DFT results

When Bi5Sb3S12 (Pm) is calculated with HSE06+D3, the average distance from Sb to its 3 nearest neighbors is 2.577 Å and the average distance from Bi to its 3 nearest neighbors is 2.651 Å.

When Sb_S (site 4 of 4) in Hg2ZnS2Se (Cm) (1 out of 12) is calculated with DFT-HSE06 (remark: doubtful: it includes the strain energy of another functional's geometry), the substitutional energy is 2.36 eV.

When the (010) surface of Sc2ZrNiAu2Al3 (Amm2) (12.5 Å film) is calculated with DFT-HSE06, the E_vac − E_F is 3.84 eV.

We ran DFT-HSE06 on the (010) surface of Y6Rh5Cu (Cmmm) (14.3-Å-thick slab) (remark: doubtful: it includes the strain energy of another functional's geometry) and found that its surface energy per unit area is 1.30 J/m2.